CdHg2I2Se2 in P-4m2 | r2SCAN+rVV10 | calculated band-gap energy: 0.76 eV
AgScS2 in C2 | r2SCAN | calculated band-gap energy: 1.24 eV
radium bismuth sulfide (Ra4BiS5) in I4/m | r2SCAN | calculated band-gap energy: 0.00 eV
BNaO7P2 in Aem2 | HSE06 | calculated band-gap energy: 7.77 eV
cesium cobalt titanium oxide (CsCoTi2O6) in C2/m | r2SCAN+rVV10 | calculated band-gap energy: 1.90 eV
AlCLuO in P-3m1 | HSE06 | calculated band-gap energy: 1.30 eV
Hg2SO3F2 in Pm | r2SCAN+D4 | calculated band-gap energy: 2.72 eV
potassium gold telluride (KAuTe) in Pmma | HSE06 | calculated band-gap energy: 1.25 eV
intermetallic ScIn2Sn2 in Cmmm | PBE | calculated band-gap energy: 0.00 eV
yttrium cobalt hydride (YCoH4) in Cmcm | r2SCAN | calculated band-gap energy: 0.11 eV
Rb2ScReO6 in Fm-3m | r2SCAN | calculated band-gap energy: 1.73 eV
Ac3CuGeO7 in P6_3 | HSE06 | calculated band-gap energy: 2.91 eV
chalcopyrite ZnSiP2 in I-42d | G0W0 with spin-orbit coupling | calculated band-gap energy: 2.19 eV; vs observed: band gap = 2.07 eV (chalcopyrite, 298 K, pseudodirect, possibly indirect)
AsMoTe in P6_3/mmc | HSE06 | calculated band-gap energy: 1.01 eV
K3AuSn4 in Pmmn | r2SCAN | calculated band-gap energy: 0.62 eV
CsCl-type LuPd | PBEsol | calculated band-gap energy: 0.00 eV
MoO2Cl2 in Cc | r2SCAN+D4 | calculated band-gap energy: 2.38 eV
strontium thiocyanate (Sr(SCN)2) in C2/c | DD-r2SCANH with spin-orbit coupling | calculated band-gap energy: 5.65 eV
CaYOs4 in F-43m | r2SCAN | calculated band-gap energy: 0.00 eV
HfLaO6Sb in P312 | HSE06 | calculated band-gap energy: 5.26 eV
chalcopyrite CGSe | DD-r2SCANH with spin-orbit coupling | calculated band-gap energy: 1.23 eV; vs observed: band gap = 1.67 eV (chalcopyrite, direct)
lithium strontium gallium hydride (LiSrGaH6) in P-31c | HSE06 | calculated band-gap energy: 2.44 eV
PdGe2Se2S2 in P2/m | HSE06 | calculated band-gap energy: 1.60 eV
barium mercury silicide (Ba2HgSi) in Fm-3m | r2SCAN | calculated band-gap energy: 0.06 eV